First-principles data

Task: estimate the PBEsol on HSE06 geometries result for the model's only Si atom bonded to three O and one H in the amorphous SiO2 in a stack of nitrided SiO2 film on the Si(001) substrate (remark: atoms' shifts narrowly missed their lab check; one small model of the interface; the frozen core made Si's shifts 12% too large in test molecules; includes this model's interface dipole).
Answer: initial-state Si 2p binding-energy shift (relative to the mean line inside the Si) 0.99 eV